DFT results

* BaPd3F9 (space group C2221): r²SCAN highest spin moment in any atom-centred sphere 1.22 μ_B, energy difference E_non-AM − E_AM between the most stable non-altermagnetic and altermagnetic orders -13 meV per magnetic atom
* LiTl2GdCl6 (space group P-1): r²SCAN+rVV10 electron occupation of the 3p subshell per chlorine atom 5.5, VBM-referenced center of mass of the occupied Cl 3p partial DOS -1.45 eV
* La2SeF4 (space group P42/mnm): HSE06 theoretical band gap E_g 4.56 eV
* monoclinic Al11CuMg17 (space group Cm): r²SCAN theoretical band gap E_g 0.00 eV
* monoclinic C3H6N6O (space group P21/c): r²SCAN+rVV10 electric field gradient (EFG) V_zz at oxygen nuclei -22.7 ×10²¹ V/m², asymmetry parameter η of the O EFG tensor 0.36, absolute value of the nuclear quadrupole coupling constant of oxygen 14.1 MHz, maximum oxygen nuclear quadrupole resonance (NQR) frequency 4.12 MHz
* orthorhombic CsLuMnSe3 (space group Cmcm): r²SCAN+rVV10 VBM-referenced center of mass of the occupied Mn 3d partial DOS -2.44 eV, electron occupation of the 4p subshell per selenium atom 4.9, VBM-referenced center of mass of the occupied Se 4p partial DOS -2.05 eV
* cubic Al13Cr4Si4 (space group F-43m): r²SCAN relative change in magnetic moment per unit volumetric strain, (dM/M)/(dV/V) 2.00, K 121 GPa
* triclinic Ag7F12Mn (space group P-1): r²SCAN+U net magnetic moment μ 0.10 Bohr magnetons per atom
* orthorhombic B4CrGd (space group Pbam): r²SCAN (remark: metallic, and in good metals electrons carry most of the heat) B/G ratio 0.96, P-wave velocity V_P 8.24 km/s, shear sound velocity 5.44 km/s, Debye-averaged speed of sound 5.95 km/s, Debye temperature 822 K, minimum lattice thermal conductivity 2.3 W/(m K)
* tetragonal calcium hydride iodide (space group P4/nmm): r²SCAN+rVV10 band gap pressure coefficient -179 meV/GPa, theoretical ∂E_g/∂(ln V) 3.76 eV, theoretical dE_g^dir/d ln V 3.57 eV, K 21.0 GPa
* orthorhombic ErGePt (space group Pnma): r²SCAN absorption cross section per unit volume of a small sphere in water from 400 to 700 nm 16 μm²/μm³, absorption cross section per unit volume of a small sphere in water from 700 to 1350 nm 7.8 μm²/μm³
* triclinic FeLa4Ni3O12 (space group P-1): r²SCAN+U mean net atomic charge of La from Bader analysis 2.16 e, mean net atomic charge of Ni from Bader analysis 1.42 e, mean net atomic charge of Fe from Bader analysis 1.94 e, mean net atomic charge of O from Bader analysis -1.24 e